The (001) surface of KLiCu2Cl4 in I222 (12.0 Å film) was studied in DFT-PBEsol, where its electron affinity χ equals 3.00 eV.
The (100) face of ordered Cd₀.₄Zn₀.₆S₀.₄Se₀.₆ in Imm2, orthorhombic (6.0 Å thick film) was studied in DFT-PBEsol, where its electron affinity χ equals 3.95 eV.
Within DFT-HSE06, a (010)-oriented film of CdGeN₂ (approximately 14 Å thick, indexed in the ordered unit cell, with Mg on the outermost Cd sites) is found to have an electron affinity χ of 3.93 eV.
The (100) face of Na₂BaSiSe₄ in I-42m, tetragonal (11.1 Å thick film) was studied in DFT-PBEsol, where its electron affinity χ equals 3.46 eV.
Within DFT-HSE06, the (11-20) face of Li₂NbVSe₄ in P-6m2, hexagonal (8.6 Å thick film) (remark: doubtful) is found to have an electron affinity χ of 4.19 eV.
Within TASK, the (11-20) face of ThCu₂P₂ in P-3m1, trigonal (7.9 Å thick film) is found to have an electron affinity χ of 2.56 eV.
The (010) face of ordered Sc₀.₇₅Al₀.₂₅N in Pmmn, orthorhombic (11.1 Å thick film) was studied in HSE03, where its electron affinity χ equals 2.89 eV.
Within r2SCAN+rVV10, the (11-20) face of CsLi₂BiBr₆ in R-3, rhombohedral (10.4 Å thick film) is found to have an electron affinity χ of 3.80 eV.
The (010) face of ordered In₀.₅Ga₁.₅NAs in Cm, monoclinic (9.0 Å thick film) was studied in DFT-r2SCAN, where its electron affinity χ equals 4.44 eV.
Within DFT-HSE06, the (100) surface of Rb2AsOF5 in I4mm (8.9 Å film) is found to have an electron affinity χ of 1.96 eV.
Within vdW-DF3-opt1, the (010) face of CaPb₂Te₃ in Immm, orthorhombic (6.4 Å thick film) is found to have an electron affinity χ of 3.32 eV.
Within HSE06+D3, a sheet of AgHS in Aem2 (1 layer) is found to have an electron affinity χ of 2.90 eV.
The (11-20) face of Pb₃Sn₂S₂Se₃ in R3m, rhombohedral (8.4 Å thick film) was studied in MS0 (remark: doubtful: the cells may differ in a second way, such as a distortion that only some of them made, so their differences needn't come from the stated change), where its electron affinity χ equals 3.37 eV.
The (100) face of Ta₂AlO₆ in P4₂/mnm, tetragonal (9.3 Å thick film) was studied in DFT-PBEsol, where its electron affinity χ equals 4.19 eV.
The (101) surface of Ru2ZnO6 in P42/mnm (8.1 Å film) was studied in HSE12s (remark: doubtful), where its electron affinity χ equals 6.59 eV.
The (11-20) face of InAl₃BAs₅ in R3m, rhombohedral (5.9 Å thick film) was studied in r2SCAN+D3(BJ)-ATM, where its electron affinity χ equals 4.55 eV.
Within DFT-r2SCAN, the (11-20) surface of BaAlSnH in P3m1 (4.6 Å film) is found to have an electron affinity χ of 3.13 eV.
Within DFT-r2SCAN, the (110) face of In₃NP₂ in Cmc2₁, orthorhombic (11.5 Å thick film) is found to have an electron affinity χ of 4.35 eV.
The (100) face of baryte (BaSO₄) (8.8 Å thick film) was studied in HSE12+SOC, where its electron affinity χ equals 0.75 eV.
Within DFT-r2SCAN, the (110) surface of CdZnS2 in Pmc21 (10.2 Å film) is found to have an electron affinity χ of 3.94 eV.
A (111) film of Sr2Rh (about 8 Å thick, with Na for the outermost Sr) was studied in WC, where its electron affinity χ equals 2.62 eV.
Within r2SCAN+D3(BJ), an atomically thin sheet of Ti₂VSn₂S₁₀ in C2/m, monoclinic (thickness of 2 layers) is found to have an electron affinity χ of 6.24 eV.
Within DFT-r2SCAN, tellurium incorporated on the selenium sublattice (TeSe) (site 2 of 3) in a sheet of ordered MoS₀.₅Se₁.₅ (site fraction 1/18) (remark: doubtful) is found to have an electron affinity χ of 4.33 eV.
Within DFT-HSE06, the (11-20) face of ordered KPbAs₀.₅Sb₀.₅ in P3m1, trigonal (8.8 Å thick film) is found to have an electron affinity χ of 2.33 eV.